## WCl5 adsorbed on Si(111), with one CH3 on each top Si atom, coverage 0.87 per nm², intact
r2SCAN+rVV10 results
remark: the gap nearly closes, so it's sensitive to the cell and method
deformation energy of the surface: 0.01 eV
molecular deformation energy on adsorption: 0.03 eV
interaction energy of the deformed adsorbate and surface: -0.63 eV
dispersion component of the adsorption energy from the nonlocal correlation functional: -0.28 eV
ZPE change on adsorption: 0.01 eV
harmonic wavenumber of the highest-frequency adsorbate mode: 423 cm⁻¹